MGGAC predicts that the (101) facet of TiTa4Nb5 (P4/mmm) (9.6 Å film) (remark: doubtful) has a N(E) within ~0.2 eV of E_F of 1.113 states/eV per atom. GAM predicts that a neutral zirconium vacancy (5-fold site) in Zr2Sb (I4/mmm) (30-atom cell) has a N(E) within ~0.4 eV of E_F of 0.754 states/eV per atom.